Computed values

Hg2PbSSe2 [P3m1]; HSE06; calculated band gap 0.68 eV
Ge3C [P3m1], biaxially strained by -0.8% in the (10-10) plane; PBEsol; electrical resistivity at 300 K 51.8 μΩ cm
Rb2CrF4 [I4/mmm]; HSE06; lowest Γ-point phonon frequency excluding acoustic modes (imaginary reported as negative) 66.55 cm-1
Cs2ZnH4 [I4/mmm]; PBEsol; calculated band gap 1.51 eV
NaAu3TiTe4 [P-43m]; WC; calculated band gap 0.52 eV
MgMoIr2 [P4/mmm]; PBEsol; stiffness matrix element C13 156.2 GPa; stiffness matrix element C33 254.9 GPa; stiffness matrix element C44 149.7 GPa; VRH Poisson's ratio 0.257; longitudinal acoustic velocity (polycrystalline average) 5.124 km s⁻¹; polycrystalline shear wave velocity 2.930 km s⁻¹
CsYSe2 [R3m], on the lattice of CsScSe2; PBEsol; lowest Γ-point phonon frequency excluding acoustic modes (imaginary reported as negative) 70.43 cm-1
Cd3In2GaP3Se3 [Cm]; HSE06; mean bond length at the In site for 4-fold coordination 2.588 angstrom; mean bond length at the Ga site for 4-fold coordination 2.420 angstrom